Simulation summary

Compound, Symmetry, System, Theory, Remark, Surface energy per unit area [J m-2]
Zr3W3Sb4Te10, "R3m, #160", (10-10) surface, r2SCAN+rVV10, may be polar, 0.92
LiIn3AlAs3Se2, "Imm2, #44", (010) surface, r2SCAN+rVV10, -, 0.75
SrLa3Al6Th4Si6O10, R3m, (0001) surface, r²SCAN, -, 0.99
Y6Bi5Te7, "C222, #21", (201) surface, r2SCAN+rVV10, -, 0.59
Cs3AsTe4, Pnma, (011) surface, r2SCAN+rVV10, may be polar, 0.27
Ta2GeSi3, "P4mm, #99", (102) surface, r²SCAN, -, 1.96
Cs2RbGaOS2, "P2_1/c, #14", (10-1) surface, r²SCAN, -, 0.25
BaAuF, P4/nmm, (102) surface, r²SCAN, perhaps lowered by a distortion, 0.46
LiAuZn2, "Fm-3m, #225", (210) surface, r²SCAN, perhaps lowered by a distortion, 1.11
triiron silicide (Fe3Si), "Pm-3n, #223", (100) surface, r²SCAN, -, 2.30
Mg8GeSb, P4mm, (113) surface, r2SCAN+rVV10, -, 0.73
La7Ti8O24, "R32, #155", (10-11) surface, r²SCAN, -, 1.16
YBi15O24, "Pm, #6", (001) surface, r²SCAN, -, 0.40
Mg4Cu3AgSb4, I-4c2, (001) surface, r2SCAN+rVV10, may be polar, 0.80
Rh3PbSn2, "P-62m, #189", (30-31) surface, r²SCAN, -, 1.32
ScW4C5, "P6_3/mmc, #194", (10-10) surface, r²SCAN, -, 3.15
Ge3SiO8, Immm, (010) surface, r²SCAN, -, 1.20
GeSiB38As38, "P3, #143", (10-11) surface, r²SCAN, -, 1.68
AgPd2Al5O8(OH)2, "P2/m, #10", (001) surface, r²SCAN, -, 0.71
zirconium disilicide (ZrSi2), "P4_2/nmc, #137", (201) surface, r²SCAN, -, 1.76
LiGaSi2As4, "I-42m, #121", (102) surface, r²SCAN, -, 0.66
IrPtSb3, R-3, (0001) surface, r²SCAN, -, 0.90
NaGa3SnP4, "P3m1, #156", (01-13) surface, r2SCAN+rVV10, may be polar, 1.03
Cu2ZnBSe3Br, "Pmn2_1, #31", (120) surface, r²SCAN, -, 0.22